Formula & Case & Method & Remark & Result \\
\hline
Cl- and NH-capped β-Si$_3$N$_4$(0001) (6.0 and 6.0 sites/nm², respectively) & reaction Cl* + Hf(NMe2)4 → NMe2* + HfCl(NMe2)3 (Hf(NMe2)4 = tetrakis(dimethylamido)hafnium), 1.50 nm² periodic slab model & r2SCAN+rVV10 & this method missed its lab check on barriers & activation energy E$_a$ referenced to the adsorbed state 2.00 eV; E$_{TS}$ relative to the separated reactants 1.39 eV \\
amorphous HfO2 with 6.7 OH per nm² & reaction C8H17S* + H* → OctSH at a full inhibitor layer of 1-octanethiol (bound by OctSH + OH* → C8H17S* + H2O; 4.2 per nm²), 1.19 nm² cell & transition-state theory on r2SCAN+rVV10 & this method missed its lab check on layers' densities and losses; one patch of a glass that a learned potential made & k$_B$ T² d ln k$_{fwd}$/dT at 250 °C 0.50 eV; base-10 logarithm of the forward frequency factor in s⁻¹ at 250 °C 13.4; base-10 logarithm of the forward rate constant in s⁻¹ at 250 °C 8.6; lg(k$_{rev}$/s⁻¹), T = 250 °C 5.2; Arrhenius desorption energy E$_{des}$ of the gaseous product, T = 250 °C 1.38 eV; log10 of the product desorption prefactor in s⁻¹ (250 °C) 20.0 \\
TiN(111), with a full layer of O in the places of the next N, and H on one O in three & reaction O-H* + Hf(MeCp)2Me2 → O-Hf(MeCp)Me2* + MeCpH (Hf(MeCp)2Me2 = dimethylbis(methylcyclopentadienyl)hafnium), 1.62 nm² cell, gas at 10 Pa & transition-state theory on r2SCAN+rVV10 & this method missed its lab check on sticking probabilities; a higher saddle may lie on the way; an unconfirmed saddle; with estimated vibrations & base-10 logarithm of the Arrhenius A factor for reaction from the adsorbed precursor state in s⁻¹ at 250 °C 12.1; base-10 logarithm of the unimolecular rate constant from the adsorbed state in s⁻¹ at 250 °C -3.4 \\
La$_2$O$_3$(0001) (hexagonal, hydroxylated, 10.0 OH/nm²) & tetrakis(dimethylamido)hafnium adsorbed on a full inhibitor layer of aniline (bound by aniline + OH* → C6H6N* + H2O; 3.3 per nm²), less one molecule per cell,, 1.20 nm² periodic slab model & optB88-vdW//r2SCAN+rVV10 & not checked against measurements; the slab has a lower form; the surface has many forms, and lower ones may exist & adsorption energy of the intact molecule, negative when bound -1.15 eV \\
amorphous MoO3 with 4.1 OH per nm² (a model of molybdenum's native oxide), carrying the product of O-H* + Ru(EtCp)(NC4H4) → O-Ru(EtCp)* + pyrrole & reaction Ru(EtCp)* + H2 → RuH* + EtCpH, lateral cell area 1.46 nm², under 10 Pa of gas & transition-state theory on rev-vdW-DF2//r2SCAN+rVV10 & not checked against measurements; from a constrained structure, not a true saddle; its electronic state is in doubt; one patch of a glass that a learned potential made; the precursor's own reaction is doubtful; with estimated vibrations & log10(r$_{net}$ / s⁻¹) per site at 150 °C, competing reactions neglected -21.4; log10(r$_{net}$ / s⁻¹) per site at 250 °C, competing reactions neglected -15.8; log10(r$_{net}$ / s⁻¹) per site at 350 °C, competing reactions neglected -11.9; log10(r$_{net}$ / s⁻¹) per site at 450 °C, competing reactions neglected -9.2 \\
amorphous WO$_3$ with an OH density of 4.1 nm⁻², as a model of native W oxide & HfCl4 adsorbed on a full inhibitor layer of trimethoxy(propyl)silane (bound by Si(nPr)(OMe)3 + H* → SiC5H13O2* + CH4O; 2.0 per nm²), 1.46 nm² periodic slab model & transition-state theory on r2SCAN+rVV10 & not checked against measurements; one patch of a glass that a learned potential made; with estimated vibrations & E$_a$(molecular desorption, 250 °C) in the Arrhenius rate law 0.90 eV; log10(A$_{des}$ / s⁻¹) for molecular desorption at 250 °C 17.6; log10 of the molecular desorption rate constant in s⁻¹ at 150 °C 6.9; log10 of the molecular desorption rate constant in s⁻¹ at 250 °C 9.0; log10 of the molecular desorption rate constant in s⁻¹ at 350 °C 10.3 \\
a-SiO$_2$ with a surface OH coverage of 4.1 per nm² & reaction [C6H6O3P]* + Ru(tmm)(CO)3 → [C6H6O3P]Ru(tmm)(CO)2* + CO (Ru(tmm)(CO)3 = tricarbonyl(trimethylenemethane)ruthenium) at a full inhibitor layer of phenylphosphonic acid (bound by PhPO3H2 + OH* → PC6H6O3* + H2O; 3.4 per nm²), lateral cell area 1.45 nm², under 10 Pa of gas & transition-state theory on rev-vdW-DF2//r2SCAN+rVV10 & not checked against measurements; an unconfirmed saddle; one patch of a glass that a learned potential made; the slab has a lower form; with estimated vibrations & Arrhenius parameter E$_a$ for the rate constant from the adsorbed state at 250 °C 1.85 eV; base-10 logarithm of the unimolecular rate constant from the adsorbed state in s⁻¹ at 250 °C -5.9; lg(k$_{rev}$/s⁻¹), T = 250 °C 9.6; log10 of the fraction of impinging molecules that react at 250 °C -19.7 \\
wurtzite CoO(0001) with 5.7 bridging OH per nm² (a model of native cobalt oxide) & reaction C3H9OSi* + H* → C3H10OSi at a full inhibitor layer of (dimethylamino)trimethylsilane (bound by SiMe3(NMe2) + H* → SiC3H9* + C2H7N; 2.8 per nm²), 1.40 nm² periodic slab model & r2SCAN+rVV10 & this method missed its lab check on layers' densities and losses; the saddle may be that of another motion & activation energy barrier 1.41 eV \\
Si0.5Ge0.5(100)-(2×1), with one H on each dimer atom & bis(ethylcyclopentadienyl)ruthenium adsorbed, 1.22 nm² cell & r2SCAN+rVV10 & one random arrangement of the alloy & d$_{min}$(H_mol–H_surf) 2.23 angstrom \\
Si(100)-(2×1), with one Cl on each dimer atom & reaction Cl* + Hf(NEtMe)4 → NEtMe* + HfCl(NEtMe)3 (Hf(NEtMe)4 = tetrakis(ethylmethylamido)hafnium), 1.18 nm² cell & HSE06-D3(BJ)//r2SCAN+rVV10 with a ωB97M-V cluster correction & not checked against measurements & reaction energy including product desorption, relative to the separated reactants -0.76 eV \\
distorted bare cubic TaN(100) surface & ethanol adsorbed, 1.54 nm² periodic slab model & transition-state theory on r2SCAN+rVV10 & not checked against measurements; a structure isn't fully relaxed; the ideal slab's distortion is peculiar to this cell & E$_a$(molecular desorption, 250 °C) in the Arrhenius rate law 1.19 eV; log10(A$_{des}$ / s⁻¹) for molecular desorption at 250 °C 17.0; log10 of the molecular desorption rate constant in s⁻¹ at 150 °C 2.7; log10 of the molecular desorption rate constant in s⁻¹ at 250 °C 5.5; log10 of the molecular desorption rate constant in s⁻¹ at 350 °C 7.3; log10 of the molecular desorption rate constant in s⁻¹ at 450 °C 8.6 \\
bare Pt(111) & reaction [C4H9O3P]H* + MoO2Cl2 → [C4H9O3P]MoO2Cl* + HCl at a full inhibitor layer of butylphosphonic acid (bound by BuPO3H2 → PC4H10O3* + ½ H2; 4.8 per nm²), 1.67 nm² cell, gas at 10 Pa & transition-state theory on r2SCAN+rVV10 & not checked against measurements; a chelated product may be lower; with estimated vibrations & log10(r$_{net}$ / s⁻¹) per site at 250 °C, competing reactions neglected -2.2; log10(r$_{net}$ / s⁻¹) per site at 400 °C, competing reactions neglected -1.8; log10(r$_{net}$ / s⁻¹) per site at 550 °C, competing reactions neglected -1.5 \\